DFT (r2SCAN) gives tetragonal ordered Cd0.5Zn0.5Te [P-4m2, no. 115] (remark: signs depend on the cell's orientation) a second-order non-linear optical coefficient d31 of -60.6 pm/V.